compound & space group & functional & ΔE$_{f}$ [eV atom⁻¹] & experiment \\
\hline
Cr$_{2}$S$_{2}$IBr & Pmm2 & r2SCAN+rVV10 & -0.96 & - \\
Sr4HgTl3 & I4/mmm & r²SCAN & -0.54 & - \\
Ta$_{10}$Ge$_{6}$B & P$\bar{3}$1m & r²SCAN & -0.48 & - \\
Pd$_{12}$Cu$_{6}$Bi & R$\bar{3}$ & r²SCAN & -0.10 & - \\
Cs6TaP4 & P63mc & r2SCAN+rVV10 & -0.59 & - \\
Ca3Mg4 & I4/mmm & r²SCAN & -0.04 & - \\
La3PtBi & Pnma & r2SCAN+rVV10 & -1.02 & - \\
Sr5Sn3F & I4/mcm & r²SCAN & -1.36 & - \\
Au4Sn3Bi & Cmmm & r²SCAN & -0.06 & - \\
SrCu2Bi2 & P21/m & r2SCAN+rVV10 & -0.33 & - \\
Dy$_{4}$B$_{6}$O$_{15}$ & C2/c & r²SCAN & -3.21 & - \\
CrMnRh$_{6}$ & P$\bar{6}$m2 & r²SCAN & -0.17 & - \\
YMg3Cu & I4mm & r²SCAN & -0.05 & - \\
SrCa$_{2}$InN & P4/mmm & r2SCAN+rVV10 & -0.73 & - \\
Y$_{2}$ScAu$_{6}$ & C2/m & r²SCAN & -0.81 & - \\
Li$_{5}$MoO$_{5}$ & C2/m & r2SCAN+U & -2.17 & - \\
Cs$_{3}$YSc$_{2}$Te$_{6}$ & C2/m & r2SCAN+rVV10 & -1.54 & - \\
Sr$_{2}$IrAl$_{3}$ & P6$_{3}$/mmc & r²SCAN & -0.51 & - \\
La2Pd4InAl3 & P-4m2 & r²SCAN & -0.85 & - \\
Y$_{2}$RuGa$_{3}$ & P6$_{3}$/mmc & r²SCAN & -0.71 & - \\
Rb2BaCdP2 & Pmc21 & r2SCAN+rVV10 & -0.69 & - \\
ScPdSn2 & P4/mmm & r²SCAN & -0.54 & - \\
La$_{2}$TiRh$_{3}$P$_{4}$ & P$\bar{4}$m2 & r²SCAN & -1.27 & - \\
Li2LaAlH8 & P-1 & r²SCAN & -0.39 & - \\
LaY$_{2}$Sn & P4/mmm & r²SCAN & -0.46 & - \\
Sr2Pd3PtAs4 & P-4m2 & r²SCAN & -0.82 & - \\
Ti$_{3}$Mn$_{2}$Rh & P4/mmm & r²SCAN & -0.42 & - \\
MgTi$_{2}$O$_{5}$ & C2/c & r²SCAN & -3.25 & MgTi2O5 (Cmcm): formation enthalpy -3.251 eV/atom (298 K, solution calorimetry) \\
ScPd$_{7}$As$_{2}$ & I4/mmm & r²SCAN & -0.60 & - \\
AgHgNiF$_{6}$ & C2/c & r2SCAN+U & -1.71 & - \\
Y2ZrFe9 & R-3m & r²SCAN & 0.01 & - \\
C$_{16}$H$_{15}$ & P$\bar{1}$ & r2SCAN+rVV10 & -0.05 & - \\